Calculated properties

Calculations on a surface Ru atom (bonded to 9 Ru, and to Cl of the adsorbate; 1.2 Å below the adsorbate-free surface's top heavy atom; one of 2 alike) beside reacted PCl3 (split into ClP (on O and Ru) and 2 × Cl (on Ru)) on (0001) face of ruthenium with 25% of its hcp hollows filled by oxygen in a 2×2 superstructure (adsorption density 0.99 nm⁻²) with PBEsol ΔSCF on r2SCAN+rVV10 geometries (remark: its lab check passed, but had no case like this; other products may be lower) yield a core-level Ru 3d5/2 binding energy (from the Fermi level, calibrated to one measured line) of 279.60 eV and a core-level Ru 3d5/2 binding-energy shift (relative to the substrate's own line) of -0.39 eV.
With PBEsol ΔSCF on r2SCAN+rVV10 geometries, we obtain for a surface Ru atom (bonded to 6 Al and 4 Ru, and to N and Ta of the adsorbate; 0.3 Å above the adsorbate-free surface's top heavy atom; one of 2 alike) beside reacted Ta(NMe2)5 (split into C8H24N4Ta (on Al and Ru), C2H5N (on Al and Ru) and H (on Ru)) on bare RuAl(110) (coverage 1.00 per nm²) (remark: its lab check passed, but had no case like this; its calibration, in a metal, may not carry over; other products may be lower) a core-level Ru 3d5/2 binding energy (from the Fermi level, calibrated to one measured line) of 279.14 eV.